[r²SCAN+rVV10] Ge4Se3S (P-1), O on Se's site, an ordered alloy, on the 2i site with 3 Ge neighbours at a mean 2.56 Å: distance from the O atom to its nearest neighbour, Ge (charge 0) = 2.00 Å, displacement of the O atom from the lattice site (charge 0) = 0.59 Å